Computed values

formula, space group, case, method, remark, result
orthorhombic NpAl4, "Imma, orthorhombic", "substitutional In impurity at the Al site (In_Al) (11-fold site), x_In = 12.5%", AM05, not the ground state, density of states within about 0.4 eV of the Fermi energy 1.513 states/eV per atom; spin polarization near EF 68.64 %; total spin moment ms of the cell 8.104 μB; largest local magnetic moment (spin contribution) 3.642 μB
ZrTaSi, P4/nmm, "neutral Zr vacancy, 24-atom cell", r²SCAN+rVV10+SOC, -, density of states within about 0.4 eV of the Fermi energy 0.546 states/eV per atom
tetragonal Hf4Ta4TeSe3, "I4mm, tetragonal", -, r²SCAN-L, -, density of states within about 0.4 eV of the Fermi energy 0.575 states/eV per atom
trigonal HfZrAsP, "P-3m1, trigonal", "neutral antisite P on the As sublattice (P_As), 32-atom supercell", GGA-PBEsol, -, density of states within about 0.4 eV of the Fermi energy 0.262 states/eV per atom
triclinic HfNiZn11, "P-1, triclinic", "neutral Zn vacancy (V_Zn) (next to 1 Hf, 1 Ni and 12 Zn), 26-atom supercell", HSE, -, density of states within about 0.4 eV of the Fermi energy 0.283 states/eV per atom
1T-NbS2, -, "substitutional Mg impurity at the Nb site (Mg_Nb), x_Mg = 25%", LDA, -, density of states within about 0.4 eV of the Fermi energy 0.312 states/eV per atom
Ta3Mo3S5NSe6, -, "2D sheet, near configuration", HSE, "doubtful: the cells may differ in a second way, such as a distortion that only some of them made, so their differences needn't come from the stated change", density of states within about 0.4 eV of the Fermi energy 0.208 states/eV per atom
tetragonal BaPdCu5P2, "P4/mmm, tetragonal", "substitutional As impurity at the P site (As_P), 1 in every 8 substituted", HISS, -, density of states within about 0.4 eV of the Fermi energy 0.146 states/eV per atom